Simulation summary

Task: estimate the r2SCAN+rVV10 result for a-Zn0.79Ga0.16Hf0.05O1.13 (remark: a learned potential made the glass).
Answer: gravimetric density 5.731 g/cm³, E 95.6 GPa, average cation coordination 4.25, mean bond length 1.968 Å and formation energy relative to the pure elements -1.77 eV/atom

Task: estimate the r2SCAN+rVV10 result for a-Si0.6Y0.4O1.8 (remark: a learned potential made the glass).
Answer: gravimetric density 3.589 g/cm³, E 80.9 GPa, average cation coordination 4.97, mean bond length 1.985 Å and formation energy relative to the pure elements -3.33 eV/atom

Q: What does r2SCAN meta-GGA give for a-Zn0.5Ge0.25W0.2Si0.05O1.7 (remark: a learned potential made the glass)?
A: The dielectric constant κ (static) is 10.6.

Q: What does r2SCAN+rVV10 give for a-La0.74Sc0.26O1.5 (remark: a learned potential made the glass)?
A: The gravimetric density is 5.805 g/cm³, the E is 89.2 GPa, the average cation coordination is 6.22, the mean bond length is 2.376 Å and the formation energy relative to the pure elements is -3.69 eV/atom.

Q: What does r2SCAN+rVV10 give for amorphous silicon-carbon-nitrogen-hydrogen (17 at.% Si, 15 at.% C, 18 at.% N and 50 at.% H, density 2.217 g/cm³) (remark: a learned potential made the glass)?
A: The E is 131 GPa, the average CN is 3.70, the mean bond length is 1.753 Å, the formation energy relative to the pure elements is -0.394 eV/atom and the hydrostatic pressure P is 9.6 GPa.

Q: What does r2SCAN meta-GGA give for a-Zn0.6Ga0.23Hf0.17O1.29 (remark: a learned potential made the glass)?
A: The dielectric constant κ (static) is 13.7.

Task: estimate the r2SCAN meta-GGA result for a-Hf0.61La0.39O1.8 (remark: a learned potential made the glass).
Answer: dielectric constant κ (static) 22.8

Q: What does r2SCAN with HSE06's shift give for a-La0.5Nb0.38Zr0.12O1.94 (remark: a learned potential made the glass)?
A: The calculated Tauc optical gap is 4.80 eV and the n at 633 nm is 2.107.

Task: estimate the r2SCAN meta-GGA result for amorphous Hf71Si20Y9 oxynitride with 50% N (remark: a learned potential made the glass).
Answer: dielectric constant κ (static) 21.2

Q: What does r2SCAN meta-GGA give for a-Sb0.43Se0.57 (remark: a learned potential made the glass)?
A: The dielectric constant κ (static) is 29.3.

Q: What does r2SCAN with HSE06's shift give for a-Ag0.08Si0.29S0.63 (remark: a learned potential made the glass)?
A: The n at 1550 nm is 2.092.

Task: estimate the r2SCAN+rVV10 result for a-Si-N (42 at.% N, balance Si, density 2.717 g/cm³) (remark: a learned potential made the glass).
Answer: E 193 GPa, average CN 3.58, mean bond length 1.935 Å, formation energy relative to the pure elements -0.661 eV/atom and hydrostatic pressure P -2.5 GPa